Calculations on ThRuSi (space group No. 129) with GGA-PBE yield a largest atom-resolved magnetic moment of 0.04 Bohr magnetons, a saturation magnetization of 0.02 T and a magnitude of the spin polarisation P at the Fermi energy of 37 %. Calculations on ScZrCH (space group No. 156) with BEEF-vdW yield a largest atom-resolved magnetic moment of 0.12 Bohr magnetons, a saturation magnetization of 0.17 T and a magnitude of the spin polarisation P at the Fermi energy of 5 %. Calculations on MnNiP (space group Pnma) with r2SCAN meta-GGA yield a largest atom-resolved magnetic moment of 3.44 Bohr magnetons, a saturation magnetization of 0.00 T, a magnitude of the spin polarisation P at the Fermi energy of 0.0 % and an energy gain of the FM state over the most stable alternative spin configuration of -63 meV per magnetic atom. Calculations on LuUO4 (space group No. 123) with r2SCAN meta-GGA (remark: the magnetic order is undecided) yield a largest atom-resolved magnetic moment of 0.96 Bohr magnetons, a saturation magnetization of 0.16 T, a magnitude of the spin polarisation P at the Fermi energy of 100 % and an energy gain of the FM state over the most stable alternative spin configuration of 0.0 meV per magnetic atom. Calculations on La2OsSiAs (space group No. 12) with r2SCAN meta-GGA (remark: the magnetic order is undecided) yield a largest atom-resolved magnetic moment of 0.06 Bohr magnetons, a saturation magnetization of 0.02 T, a magnitude of the spin polarisation P at the Fermi energy of 20 % and an energy gain of the FM state over the most stable alternative spin configuration of 1 meV per magnetic atom. Calculations on TiSeCl (space group No. 11) with r2SCAN+rVV10 yield a largest atom-resolved magnetic moment of 0.71 Bohr magnetons, a saturation magnetization of 0.00 T, a magnitude of the spin polarisation P at the Fermi energy of 0.0 % and an energy gain of the FM state over the most stable alternative spin configuration of -24 meV per magnetic atom. With r2SCAN+rVV10, we obtain for WTc2As (space group No. 225) a largest atom-resolved magnetic moment of 0.38 Bohr magnetons, a saturation magnetization of 0.13 T, a magnitude of the spin polarisation P at the Fermi energy of 54 % and an energy gain of the FM state over the most stable alternative spin configuration of 17.2 meV per magnetic atom. Calculations on ThU3Re8 (space group No. 8) with r2SCAN meta-GGA (remark: the magnetic order is undecided) yield a largest atom-resolved magnetic moment of 1.71 Bohr magnetons, a saturation magnetization of 0.26 T, a magnitude of the spin polarisation P at the Fermi energy of 24 % and an energy gain of the FM state over the most stable alternative spin configuration of 2 meV per magnetic atom. With r2SCAN meta-GGA, we obtain for NbRh3B (space group No. 221) (remark: the magnetic order is undecided) a largest atom-resolved magnetic moment of 0.75 Bohr magnetons, a saturation magnetization of 0.17 T, a magnitude of the spin polarisation P at the Fermi energy of 92 % and an energy gain of the FM state over the most stable alternative spin configuration of 0.0 meV per magnetic atom. Calculations on Pa2NiIn4Te2 (space group No. 119) with r2SCAN meta-GGA yield a largest atom-resolved magnetic moment of 0.93 Bohr magnetons, a saturation magnetization of 0.00 T, a magnitude of the spin polarisation P at the Fermi energy of 0.0 % and an energy gain of the FM state over the most stable alternative spin configuration of -9 meV per magnetic atom. Calculations on UAl3 (space group Pm-3m) with r2SCAN meta-GGA yield a largest atom-resolved magnetic moment of 2.31 Bohr magnetons, a saturation magnetization of 0.00 T, a magnitude of the spin polarisation P at the Fermi energy of 0.0 % and an energy gain of the FM state over the most stable alternative spin configuration of -150 meV per magnetic atom. Calculations on YBCl (space group No. 164) with r2SCAN+rVV10 yield a largest atom-resolved magnetic moment of 0.05 Bohr magnetons, a saturation magnetization of 0.03 T and a magnitude of the spin polarisation P at the Fermi energy of 10 %. Calculations on FeCoGeAs (space group P21/c) with r2SCAN meta-GGA yield a largest atom-resolved magnetic moment of 1.74 Bohr magnetons, a saturation magnetization of 0.00 T, a magnitude of the spin polarisation P at the Fermi energy of 0.0 % and an energy gain of the FM state over the most stable alternative spin configuration of -74 meV per magnetic atom. With r2SCAN meta-GGA, we obtain for BaCrBeP2 (space group No. 119) a largest atom-resolved magnetic moment of 2.98 Bohr magnetons, a saturation magnetization of 0.00 T, a magnitude of the spin polarisation P at the Fermi energy of 0.0 % and an energy gain of the FM state over the most stable alternative spin configuration of -10 meV per magnetic atom. With r2SCAN meta-GGA, we obtain for NpO3 (space group C2/c) a largest atom-resolved magnetic moment of 0.93 Bohr magnetons, a saturation magnetization of 0.00 T and an energy gain of the FM state over the most stable alternative spin configuration of -20.1 meV per magnetic atom. Calculations on Ba2Hf5Be12 (space group No. 166) with r2SCAN meta-GGA yield a largest atom-resolved magnetic moment of 0.09 Bohr magnetons, a saturation magnetization of 0.02 T, a magnitude of the spin polarisation P at the Fermi energy of 0.0 % and an energy gain of the FM state over the most stable alternative spin configuration of 4 meV per magnetic atom. With GGA-PBE, we obtain for RbNi3S3 (space group No. 69) a largest atom-resolved magnetic moment of 0.57 Bohr magnetons, a saturation magnetization of 0.00 T, a magnitude of the spin polarisation P at the Fermi energy of 0.0 % and an energy gain of the FM state over the most stable alternative spin configuration of -2 meV per magnetic atom. Calculations on Ni3OsIr2Pt2 (space group Pmm2) with r2SCAN meta-GGA yield a largest atom-resolved magnetic moment of 0.77 Bohr magnetons, a saturation magnetization of 0.29 T, a magnitude of the spin polarisation P at the Fermi energy of 12 % and an energy gain of the FM state over the most stable alternative spin configuration of 9 meV per magnetic atom. Calculations on ScI2 (scandium diiodide) (space group No. 164) with r2SCAN+rVV10 (remark: the magnetic order is undecided) yield a largest atom-resolved magnetic moment of 0.27 Bohr magnetons, a saturation magnetization of 0.00 T, a magnitude of the spin polarisation P at the Fermi energy of 0.0 % and an energy gain of the FM state over the most stable alternative spin configuration of -4 meV per magnetic atom. Calculations on ScNi5 (space group P6/mmm) with r2SCAN meta-GGA yield a largest atom-resolved magnetic moment of 0.52 Bohr magnetons, a saturation magnetization of 0.30 T, a magnitude of the spin polarisation P at the Fermi energy of 50 % and an energy gain of the FM state over the most stable alternative spin configuration of 27 meV per magnetic atom. Calculations on EuCu (space group No. 221) with r2SCAN meta-GGA yield a largest atom-resolved magnetic moment of 6.87 Bohr magnetons, a saturation magnetization of 1.83 T, a magnitude of the spin polarisation P at the Fermi energy of 42 % and an energy gain of the FM state over the most stable alternative spin configuration of 4 meV per magnetic atom. With r2SCAN meta-GGA, we obtain for NiRh2Te4 (space group C2/m) a largest atom-resolved magnetic moment of 0.54 Bohr magnetons, a saturation magnetization of 0.00 T, a magnitude of the spin polarisation P at the Fermi energy of 0.0 % and an energy gain of the FM state over the most stable alternative spin configuration of -10 meV per magnetic atom. With r2SCAN+rVV10, we obtain for EuScBi (space group No. 139) a largest atom-resolved magnetic moment of 6.98 Bohr magnetons, a saturation magnetization of 1.06 T, a magnitude of the spin polarisation P at the Fermi energy of 76 % and an energy gain of the FM state over the most stable alternative spin configuration of 70 meV per magnetic atom. Calculations on YMg2 (space group No. 129) with r2SCAN meta-GGA yield a largest atom-resolved magnetic moment of 0.26 Bohr magnetons, a saturation magnetization of 0.00 T, a magnitude of the spin polarisation P at the Fermi energy of 0.0 % and an energy gain of the FM state over the most stable alternative spin configuration of -8 meV per magnetic atom.